DFT results

Crystal & Case & Functional & Remark & Result \\
\hline
wurtzite AlN with Sc on 33.3% of the cation sites & (0001) film at +2% biaxial strain, one quasi-random Al32Sc16N48 cell & DFT (LDA) & the same calculation in r2SCAN+rVV10 missed its lab check & electromechanical coupling kt² 42.1 % \\
α-cristobalite SiO2 cut along the (101) plane and hydroxylated to 4.9 Q³ Si–OH groups per nm² & etch step (*O)3Zr(OH) + HF(g) → (*O)3ZrF + H2O(g) (HF replacing OH; Zr in place of the reacting Si atom), lateral cell size: 1.63 nm² & r²SCAN+rVV10 & not checked against measurements & reaction energy (from the separated reactants to the separated products) -0.51 eV; reaction energy (from the separated reactants to the adsorbed products, before desorption) -1.25 eV; desorption energy of the gaseous product 0.74 eV \\
TiCl4 on amorphous HfO2 with 6.7 OH/nm² & adsorbed as the whole molecule, 0.84 per square nanometre & rev-vdW-DF2//r²SCAN+rVV10 & not checked against measurements; one small patch, and a learned potential made the glass; a bond of the surface opens & adsorption energy (negative if bound) -1.87 eV \\
clean Si(111)-2×2 with adatoms & band of the symmetric Si-H stretch of SiH2 bonded to C and Si (one mode per cell) at the reacting site after the step SiH3CH3(g) → SiH2CH3* + H* (at an adatom and the nearest rest atom (bare Si and bare Si)), 1.5 nm² cell & r²SCAN+rVV10 & not checked against measurements; this method's intensities are noisy on Si and Ge, and weak ones by twofold or more; the product may have lower forms & infrared intensity (per cell, field normal to the surface) 5.8 km/mol \\
(0001) facet of LaF3 & reaction La* + 3 F* + 2 THF(g) → La vacancy + LaF3(THF)2(g) at a top La atom (originally bonded to 9 F), in-plane supercell area: 1.33 nm2 & r²SCAN+rVV10 & not checked against measurements & overall reaction energy per atom removed 4.40 eV \\
MgO & carbon replacing oxygen & DFT-HSE06 & - & distance from the C atom to its nearest neighbour, O (charge +6) 1.28 Å; displacement of the C atom from the lattice site (charge +6) 2.11 Å; distance from the C atom to its nearest neighbour, O (charge +4) 1.45 Å; displacement of the C atom from the lattice site (charge +4) 1.78 Å; distance from the C atom to its nearest neighbour, Mg (charge +1) 2.24 Å; displacement of the C atom from the lattice site (charge +1) 0.00 Å \\
the reaction Mo(N(CH3)2)4* → Mo(CH3NCH2)(N(CH3)2)3* + H* on Mo(110) precovered with 4.6 O per nm² & 1.75 nm² cell & rev-vdW-DF2 & this method missed its lab check on clean surfaces' barriers & activation barrier from the adsorbed reactant 0.45 eV; energy of the transition state relative to the gas-phase reactant -3.14 eV; energy of the transition state less that on the clean surface, both relative to the gas 0.48 eV \\
CHCO* → CHC* + O* on Ni(111) & - & harmonic transition-state theory on r²SCAN+rVV10//rev-vdW-DF2 & the same calculation in rev-vdW-DF2 missed its lab check on barriers & log10 of the forward rate constant in s⁻¹ (200 °C) -6.0; log10 of the forward rate constant in s⁻¹ (300 °C) -2.8; log10 of the forward rate constant in s⁻¹ (400 °C) -0.5; log10 of the backward rate constant in s⁻¹ (300 °C, per site at unit coverages) -4.0 \\